Computed values

CsLa(NH<sub>2</sub>)<sub>4</sub> (#9) | DFT (r2SCAN) | electronic band gap at the r2SCAN level without SOC 3.10 eV